First-principles data

With DFT (r2SCAN), we obtain for Fr₄Sn₂S₅ in No. 8 a ΔHf of -1.08 eV/atom. With rev-vdW-DF2, we obtain for ordered CsI₀.₂Br₀.₈ in No. 12 a ΔHf of -1.80 eV/atom. Calculations on PrAcN₂ in No. 33 with DFT (r2SCAN) yield a ΔHf of -1.37 eV/atom. Calculations on Ba₂OsH₆ in No. 225 with r²SCAN+rVV10 yield a ΔHf of -0.65 eV/atom.